When a surface O atom (bonded to Hf, and to N of the adsorbate; 0.4 Å above the adsorbate-free surface's top heavy atom; one of 2 alike) beside reacted NF3 (split into N (on O) and 3 × F (on Hf)) on clean m-HfO2(001) (adsorbed at a surface density of 0.95 × 10¹⁴ per cm²) is calculated with r²SCAN ΔSCF on r²SCAN+rVV10 geometries (remark: its lab check passed, but had no case like this; the surface is metastable, as it has a lower form; other products may be lower; less sure, as electrons probably drifted into a level that the hole pulls down), the core-level O 1s binding energy (from the vacuum level of the adsorbate-free surface, calibrated to one measured line) is 538.59 eV, the core-level O 1s binding-energy shift (relative to the substrate's own line) is 2.54 eV and the final-state (screening) part of the O 1s shift (relative to the substrate's own line) is 0.71 eV.
When a parallel bilayer of GaSe-type AlTe in AbbA BccB stacking (sites labeled bottom to top, uppercase for anions and lowercase for cations) is calculated with optB86b-vdW (remark: not checked against measurements), the electrostatic potential step (vacuum above minus below) is -25.4 mV, the interlayer shear mode of rigid layers is 13.7 cm-1, the interlayer breathing mode of rigid layers is 24.5 cm-1 and the mean electrostatic potential at the upper layer's atoms minus the lower's is -27.9 mV.
When an O atom (bonded to 1 In and 3 Zn at 1.92 to 2.14 Å) in amorphous indium zinc oxide with an atomic In:Zn ratio of 1:1 (quenched sample no. 7, free of defects) is calculated with LAK on r²SCAN geometries (remark: such values missed their lab check; a learned potential made the glass), the quadrupole coupling C_Q of ¹⁷O is 2.27 MHz.
We ran r²SCAN ΔSCF on r²SCAN+rVV10 geometries on an O atom (bonded to H and C; donating an H bond to N) of intact adsorbed acetylacetone (enol) on clean GaN(10-10) surface (adsorbed at a surface density of 1.01 × 10¹⁴ per cm²) (remark: not checked against measurements; at best metastable, as a reacted form is lower) and found that its core-level O 1s binding-energy shift (relative to O bonded to H and C in gaseous Hacac) is -2.14 eV, its initial-state part of the O 1s shift (relative to O bonded to H and C in gaseous Hacac) is -0.67 eV and its final-state (screening) part of the O 1s shift (relative to O bonded to H and C in gaseous Hacac) is -1.47 eV.
We ran HSE06 hybrid DFT on Mg_Ge in alpha-quartz GeO2 [P3121] (N↑ − N↓ equivalent to 1 μB at q = -1 and 0 μB at q = -2) (remark: other motions may carry the capture; the carrier moves to other atoms on the way, and a lower barrier may exist; such barriers missed their lab check, and real ones can be far lower) and found that its Marcus capture barrier (hole capture at charge -2) is 0.81 eV.
When AlClF2/Ni2Al3(10-11) (Al-terminated) is calculated with rev-vdW-DF2, the shortest bond from adsorbate Al to surface Al is 2.52 Å, the shortest bond from adsorbate F to surface Al is 1.88 Å, the Al-Cl bond length within the adsorbate is 2.12 Å and the Al-F bond length within the adsorbate is 1.86 Å.
We ran ωB97X-D3(BJ) on the gas-phase oxidative-addition TS for Mo(CH2CHCHCH2)2 + SiH4 → MoH(CH2CHCHCH2)2(SiH3) (triplet pathway) and found that its Si-H distance (breaking bond) is 1.60 Å, its Si-H Mayer bond order (breaking bond) is 0.59, its Mo-Si distance (forming bond) is 2.73 Å, its Mo-Si Mayer bond order (forming bond) is 0.42, its Mo-H distance (forming bond) is 1.84 Å and its Mo-H Mayer bond order (forming bond) is 0.35.
When an ordered monolayer of the thiol C18H38S (R-SH → RS* + ½ H2, R = octadecyl) on pristine Ru(0001) is calculated with r²SCAN+rVV10 on rev-vdW-DF2 geometries (remark: this kind of calculation missed its lab check), the packing density with the lowest energy per molecule (out of 3.97, 4.54 and 5.29) is 4.54 molecules/nm².
We ran r²SCAN+rVV10 on the band of the Ir-O stretch of O bonded to Ir and Mo (mixed with the Mo-Cl stretch of Cl bonded to Ir and Mo; one mode per cell) at the reacting site after the step MoO2Cl2 → MoOCl2* + O* on bare Ir(111) surface (A_cell = 1.0 nm²) (remark: the product may have lower forms) and found that its mean length of the stretching bonds is 2.159 Å, its Cartesian force constant between the bond's two atoms (along the bond) is 3.5 eV/Å² and its share of the named motion in the band is 71 %.
When the (As_Si–Te_Si) defect complex in Si-I (N↑ − N↓ equivalent to 1 μB at q = +2 and 0 μB at q = +1) is calculated with HSE06 hybrid DFT (remark: it has rearranged away from the named sites; the pair isn't bound at some charges; one vibration describes it poorly; such values missed their lab check), the Huang Rhys factor (charge +2, from the geometry of charge +1) is 36, the effective phonon energy (charge +2, along the +2/+1 configuration coordinate) is 12 meV, the Huang Rhys factor (charge +1, from the geometry of charge +2) is 23, the effective phonon energy (charge +1, along the +2/+1 configuration coordinate) is 13 meV and the emission width at 0 K (electron capture at charge +2) is 0.07 eV.
We ran LAK on r²SCAN geometries on a Zn atom (bonded to 4 O at 1.92 to 2.15 Å) in amorphous InGaZnO_x (In/Ga/Zn molar ratio 1/3/2) (quenched sample no. 6, free of defects) (remark: such values missed their lab check; a learned potential made the glass; the sign means little, as η is near 1) and found that its quadrupole coupling C_Q of ⁶⁷Zn is 24.1 MHz.
When the aqueous Si-Si cleavage reaction between HF and the SiH2(SiH3)-SiH3 cluster model of silicon (plus 6 explicit H2O, etchant conc. 1 M, proceeding associatively) is calculated with r²SCAN-D4/SMD//B3LYP-D4 (remark: this method missed its lab check), the Gibbs energy of the reactant complex relative to the separated reactants (25 °C) is 29.7 kJ/mol, the Gibbs energy of the first transition state relative to the separated reactants (Si-F forms and 2 H transfers, 25 °C) is 85.3 kJ/mol, the Gibbs energy of the intermediate relative to the separated reactants (adduct, 25 °C) is 75.0 kJ/mol, the Gibbs energy of the second transition state relative to the separated reactants (Si-Si breaks and H transfer, 25 °C) is 105.5 kJ/mol and the Gibbs energy of the product complex relative to the separated reactants (25 °C) is -29.9 kJ/mol.
We ran r²SCAN+rVV10 on a Ga atom (bonded to 3 C, and to O of the surface) of intact adsorbed GaMe3 on hydroxylated anatase TiO2(001), with 4.7 terminal OH per nm² (coverage 0.78 per nm²) (remark: the real surface's full reconstruction is left out) and found that its bond length Ga-C is 1.98 Å, its bond length Ga-O (to the surface) is 2.13 Å and its height above the adsorbate-free surface's top heavy atom is 2.0 Å.
We ran ωB97M-V//r²SCAN+rVV10 on SiH2Cl2 adsorbed on hydroxylated tetragonal SrTiO3(001), SrO-ended, with 3.3 OH that bridge two Sr and 3.3 lattice OH per nm² (coverage 0.83 per nm², intact) (remark: not checked against measurements; partly dissociated, with a bond stretched by over 18%; the real surface's reconstruction is left out; the surface is metastable, as it has a lower form; at best metastable, as a reacted form is lower in r2SCAN+rVV10; a bond of the surface opens) and found that its adsorption energy (negative if bound) is -2.65 eV.
We ran RPBE//r²SCAN+rVV10 on the removal of one surface atom as AuF2(g) on initially unpassivated gold (100) surface with fluorine adsorbed to an areal density of 23.8 atoms/nm² (A = 1.34 nm² per surface cell) (remark: not checked against measurements; a rebuilt layer, which a real surface needn't reach; an upper bound) and found that its removal energy (at the easiest site found, with any ligands taken from the surface) is 1.34 eV.
When a surface Al atom (bonded to 2 F and 3 O; 1.1 Å below the adsorbate-free surface's top heavy atom) beside reacted CH2 (turned into CH2F (with F from the slab, on Al)) on fluorinated α-Al2O3(0001), with 15.3 bridging F per nm² (coverage 0.73 per nm²) is calculated with r²SCAN+rVV10 (remark: other products may be lower), the shortest bond length Al-F is 1.82 Å, the longest bond length Al-F is 1.86 Å, the shortest bond length Al-O is 1.86 Å and the longest bond length Al-O is 1.89 Å.